[PBEsol] CoAg (P4/mmm): average DOS within approximately ±0.4 eV of the Fermi level = 1.194 states/eV per atom, spin polarisation of the electronic states near the Fermi level = -75.79 %, maximum spin magnetic moment on a single atom = 1.735 μB
[LDA] SnSi2Ge3 (No. 156), neutral Sn vacancy, supercell size: 24 atoms: average DOS within approximately ±0.4 eV of the Fermi level = 0.253 states/eV per atom